Simulation summary

## HfGeTe [No. 129], r2SCAN structure
r2SCAN + spin-orbit coupling + Boltzmann transport with a constant mean free path results
remark: the same calculation in r2SCAN missed its lab check; so anisotropic that a polycrystal's value can lie far from the mean
apparent carrier density from the size of the mean Hall coefficient at 295 K: 0.728 ×10²² cm⁻³
Hall mobility at 295 K per nm of mean free path: 2.74 cm²/(V s)

## InGaZnO4 in a low-density amorphous state at 4.75 g/cm³, Ga atom (bonded to 5 O; 2.97 Å from the defect) at interstitial H (charge -1; as H on metal; nearest metals In at 1.8 Å, Ga at 3.0 Å, Ga at 3.0 Å, In at 3.0 Å and Zn at 3.1 Å)
r2SCAN meta-GGA results
remark: not checked against measurements; a learned potential made the glass; usually not the lowest form at this charge; without the cell's charged background, about 0.2 eV higher per unit of positive charge; with the core hole its sign may differ
initial-state Ga 1s binding-energy shift (relative to its element's mean in the defect-free film): -0.15 eV
initial-state Ga 1s binding-energy shift (relative to the same atom without the defect): -0.09 eV

## the aqueous cleavage of the Si-Si bond of Si(SiH3)(PH2)(OH)-SiH3 (a cluster model of silicon with phosphorus) by HF2⁻, 3 further explicit waters, etchant at 1 mol/L, associative path
ωB97M-V/SMD//B3LYP-D4 results
remark: this method missed its lab check; the change with temperature is unreliable
Gibbs energy barrier at 80 °C (largest rise from the reactants or any minimum reached first): 82.4 kJ/mol
log10 of the Eyring rate per bond in s⁻¹ (80 °C, 1 mol/L of etchant): 0.7

## loss of NH2 from Hf(NH2)3 to give Hf(NH2)2 in the gas phase
r2SCAN-D4//ωB97X-D3(BJ) results
remark: not checked against measurements; the spin-orbit correction may lower a closed shell slightly too much
bond dissociation energy at 0 K: 4.66 eV

## polar dissociation of an isolated Co(CO)(NO)(PH3) molecule to Co(NO)(PH3)⁻ and CO⁺ by electron impact
PBE0-D3(BJ)//ωB97X-D3(BJ) results
remark: not checked against measurements
thermochemical threshold energy at 0 K: 14.99 eV

## gas-phase ligand exchange Ti(N(CH3)2)3Cp + BH3 → TiH(N(CH3)2)2Cp + BH2N(CH3)2
PBE0-D3(BJ)//ωB97X-D3(BJ) results
remark: not checked against measurements
transition-state enthalpy at 298 K (relative to the separated reactants, singlet path, step 2 of 2): -107.4 kJ/mol

## gaseous InCl(NEtMe), name: chloro(ethylmethylamido)indium
ωB97M-V without VV10//ωB97X-D3(BJ) results
remark: not checked against measurements
mean static electronic polarizability: 16.2 Å³

## formation of CH3COOH and GeH2(OH)(SiH3) from CH3C(O)OOH and SiH3(GeH3) in aqueous solution, undissociated molecules at 1 mol/L in pure water, no explicit solvent
DLPNO-CCSD(T)/CBS//B3LYP-D4 plus ωB97M-V/SMD solvation results
remark: checked against only a few measurements
Gibbs energy of reaction at 25 °C: -361.1 kJ/mol

## dissociation of ReO3(NH2) into ReO2(NH2) and O in the gas phase
B2GP-PLYP-D3(BJ)//ωB97X-D3(BJ) results
remark: not checked against measurements
bond dissociation energy at 0 K: 6.02 eV

## amorphous Al2O3 with 7.2 OH per nm², reaction BuPO3H2 → O2P(OH)Bu* + H* (by O-H scission; BuPO3H2 = butylphosphonic acid), 1.11 nm² cell
rev-vdW-DF2//r2SCAN+rVV10 results
remark: not checked against measurements; one patch of a glass that a learned potential made; other bonds change too; the slab has a lower form
reaction energy (from the separated reactants to the adsorbed products, with the surface annealed): -2.06 eV

## osmium [No. 194], isolated [10-10] nanowire with a diameter of 0.95 nm, made, 24 atoms per repeat, 300 K, current along the wire
PBEsol on rescaled r2SCAN geometries results
remark: not checked against measurements; functionals differ widely on its moments
ballistic conductance (Fermi level shifted by -0.2 eV): 5.83 G₀
ballistic conductance (Fermi level shifted by -0.1 eV): 4.87 G₀
ballistic conductance (Fermi level shifted by +0.1 eV): 5.82 G₀
ballistic conductance (Fermi level shifted by +0.2 eV): 5.85 G₀

## otherwise H-covered Si(001)-2×1, band of the symmetric B-Cl stretch of Cl bonded to B (mixed with the motion of the slab's own bonds; Si-B stretch of B bonded to two Cl and Si; one mode per cell) at the reacting site after the step BCl3(g) → BCl2* + Cl* (at the two atoms of one dimer (bare Si and bare Si)), 2.4 nm² cell
rev-vdW-DF2 results
remark: not checked against measurements; the product may have lower forms
infrared intensity (per cell, field normal to the surface): 1.2 km/mol

## zinc-blende InP [F-43m], interstitial Ni, neutral, 1e20 defects/cm³
r2SCAN + T-matrix and Boltzmann transport results
remark: this method missed its lab check
mean phonon-defect scattering rate from the force-constant change alone (0.5 THz): 0.023 ns⁻¹
mean phonon-defect scattering rate from the force-constant change alone (1 THz): 0.84 ns⁻¹
mean phonon-defect scattering rate from the force-constant change alone (1.5 THz): 24 ns⁻¹
mean phonon-defect scattering rate from the force-constant change alone (2 THz): 56 ns⁻¹
mean phonon-defect scattering rate from the force-constant change alone (3 THz): 33 ns⁻¹

## S substituting for Mo at the coincidence interface of tetragonal MoSi2(110) with two sheets of graphene, substituting for Mo 0.4 Å from the interface plane, one solute atom per 0.71 nm², matched at 4:13 surface cells, rotated by 13.9°, graphene strained by 2.1% and 1.8%
r2SCAN+rVV10 results
remark: not checked against measurements; an idealized interface, with no sites tried inside the graphene; the solute relaxes over 1 Å off that site
segregation energy from a substitutional site in bulk MoSi2 (negative if bound): -4.79 eV

## CH adsorbed on Rh(111) precovered with 15.9 Zn per nm², 1.01 nm² cell
rev-vdW-DF2 results
shortest bond from adsorbate C to surface Zn: 1.99 Å
C-H bond length within the adsorbate: 1.10 Å

## reaction SiClN(CH3)2* → N(CH3)2* + SiCl* on Si-terminated IrSi(011) (axes b < a < c)
harmonic transition-state theory on RPBE//rev-vdW-DF2 results
log10 of the forward rate constant in s⁻¹ (200 °C): 7.6
log10 of the forward rate constant in s⁻¹ (300 °C): 8.6
log10 of the forward rate constant in s⁻¹ (400 °C): 9.4
log10 of the backward rate constant in s⁻¹ (300 °C, per site at unit coverages): 9.2

## monoclinic zirconium dioxide [No. 14], pair made of C substituting for O and the H interstitial, charge -1, at a 4-fold site of O, C1 symmetry, local vibrational mode: the highest of 2, mainly a stretch of C-H
r2SCAN meta-GGA results
remark: the structure may be metastable in r2SCAN
harmonic wavenumber: 2979 cm-1
harmonic wavenumber (D in place of the defect's H): 2187 cm-1
harmonic wavenumber (¹³C in place of ¹²C at the defect's C): 2970 cm-1

## gas-phase reaction Ru(tmm)(CO)2 + Si(OH)(CH3)(OSiH3)2 → RuH(OSi(CH3)(OSiH3)2)(tmm)(CO)2, second reactant: a molecular model of a silanol beside a methyl; surface modeled: a low-k organosilicate; tmm: trimethylenemethane
transition-state theory with Eckart tunneling on ωB97M-V//ωB97X-D3(BJ) results
remark: not checked against measurements; in ωB97M-V at 300 °C it's limited by the product's own Gibbs energy, so only an upper bound; the pair has a much lower bound form, so the molecule may stay on the site instead; a species has a lower, rearranged form; needs a change of spin, so may be far slower; a species is a high-lying triplet, not what would really form
log10 of the rate constant in cm³ molecule⁻¹ s⁻¹ (100 °C, singlet path, high-pressure limit): -34.5
log10 of the rate constant in cm³ molecule⁻¹ s⁻¹ (200 °C, singlet path, high-pressure limit): -30.4
log10 of the rate constant in cm³ molecule⁻¹ s⁻¹ (300 °C, singlet path, high-pressure limit): -27.7
log10 of the rate constant in cm³ molecule⁻¹ s⁻¹ (400 °C, singlet path, high-pressure limit): -25.7

## AlHF2* dissociation to AlHF* + F* at the (0001) surface of ruthenium
harmonic transition-state theory on rev-vdW-DF2 results
remark: this method missed its lab check on barriers
log10 of the forward rate constant in s⁻¹ (200 °C): 2.9
log10 of the forward rate constant in s⁻¹ (300 °C): 4.7
log10 of the forward rate constant in s⁻¹ (400 °C): 5.9
log10 of the backward rate constant in s⁻¹ (300 °C, per site at unit coverages): 11.5
log10 of the reaction probability per collision from the gas (300 °C): 0.0

## clean Mo(110), reaction phenol → OPh* + H* (by O-H scission), 1.12 nm² cell, gas at 10 Pa
transition-state theory on optB88-vdW//r2SCAN+rVV10 results
remark: r2SCAN+rVV10 missed its lab check on sticking probabilities
log10 of the net rate per site in s⁻¹, ignoring competing reactions (150 °C): 4.4
log10 of the net rate per site in s⁻¹, ignoring competing reactions (250 °C): 4.4
log10 of the net rate per site in s⁻¹, ignoring competing reactions (350 °C): 4.3
log10 of the net rate per site in s⁻¹, ignoring competing reactions (450 °C): 4.3

## the gas-phase dissociative electron attachment e⁻ + CF3CF2CHF2 → CF3CF2CHF⁻ + F, parent molecule: 1,1,1,2,2,3,3-heptafluoropropane
r2SCAN-D4//ωB97X-D3(BJ) results
remark: not checked against measurements
thermochemical threshold energy at 0 K: 3.25 eV

## gas-phase EI fragmentation SeHBr + e⁻ → [SeH]⁺ + Br + 2e⁻
B2GP-PLYP-D3(BJ)//ωB97X-D3(BJ) results
remark: not checked against measurements
thermochemical threshold energy at 0 K: 11.74 eV

## F-loss channel forming GeCl3⁻ in DEA to gaseous GeFCl3
PBE0-D3(BJ)//ωB97X-D3(BJ) results
remark: not checked against measurements
thermochemical threshold energy at 0 K: 1.16 eV

## gas-phase reaction e + SnH2Cl2 → SnHCl2 + H⁺ + 2e
CCSD(T)//ωB97X-D3(BJ) results
remark: not checked against measurements
thermochemical threshold energy at 0 K: 16.68 eV

## HfO2 [Pca21], Ni migration by the interstitial mechanism, path: the lowest for long-range travel along one line, charge 0
HSE06 hybrid DFT results
remark: not checked against measurements
lowest principal value of the saddle's elastic dipole less the ground state's orientation average (positive if it expands the crystal): -0.3 eV
middle principal value of the saddle's elastic dipole less the ground state's orientation average (positive if it expands the crystal): 3.9 eV
highest principal value of the saddle's elastic dipole less the ground state's orientation average (positive if it expands the crystal): 16.4 eV

## interstitial H in amorphous In-Ga-Zn oxide (In:Ga:Zn = 2:1:3), 162-atom sample no. 7, Fermi level at the conduction band minimum, against ½H2
HSE06 hybrid DFT results
remark: a learned potential made the glass; the activation energy is too high, to judge by measurements
lowest formation energy plus long-range migration barrier (charge +1): 0.19 eV

## a-SiO2 with an OH site density of 4.1 sites/nm², tricarbonyl(trimethylenemethane)ruthenium adsorbed on a full inhibitor layer of pivalic acid (bound by tBuCOOH + OH* → C5H9O2* + H2O; 2.8 per nm²), less one molecule per cell,, 1.45 nm² cell
transition-state theory on rev-vdW-DF2//r2SCAN+rVV10 results
remark: not checked against measurements; one patch of a glass that a learned potential made; the slab has a lower form; with estimated vibrations
Arrhenius activation energy of molecular desorption (250 °C): 0.53 eV
log10 of the rate constant of molecular desorption in s⁻¹ (150 °C): 11.2
log10 of the rate constant of molecular desorption in s⁻¹ (250 °C): 12.5

## gaseous HfBr(NMe2)⁻, anion of: bromo(dimethylamido)hafnium
ωB97M-V//ωB97X-D3(BJ) results
ground-state spin multiplicity: 2

## AlN(10-10), with one NH2 on each top Al and one H on each top N, after replacing 2.2 NH2 per nm² by F, reaction NH2(surface) + 1/2 F2(g) → F(surface) + 1/2 N2(g) + H2(g), 0.93 nm² cell
RPBE//r2SCAN+rVV10 results
remark: not checked against measurements
mean reaction energy (from zero up to this coverage): -3.46 eV

## β-silicon nitride, Cr substituting for Si, charge 0, spin 1, about Cs symmetry, nucleus: Si with 4 N at 1.73 to 1.74 Å, 2.98 Å from the atom with the most spin
r2SCAN on HSE06 geometries results
net spin on the atom (in its Voronoi cell): 0.006 electrons

## lithium–tellurium neutral-atom pair in isolation, lowest electronic state found, head-on collision, by centre-of-mass energy
scalar-relativistic CCSD(T) results
remark: not checked against measurements
distance of closest approach (at 1000 eV): 0.337 Å
distance of closest approach (at 3000 eV): 0.2042 Å

## gaseous SiF(NMe2)2, name: bis(dimethylamido)fluorosilicon
binary-encounter-Bethe (BEB) theory on Hartree-Fock orbitals with an ωB97M-V threshold results
remark: not checked against measurements
total electron-impact ionization cross section at 50 eV: 17.0 Å²
total electron-impact ionization cross section at 70 eV: 18.4 Å²
total electron-impact ionization cross section at 100 eV: 18.2 Å²
total electron-impact ionization cross section at 200 eV: 14.8 Å²
total electron-impact ionization cross section at 500 eV: 8.82 Å²
total electron-impact ionization cross section at 1000 eV: 5.38 Å²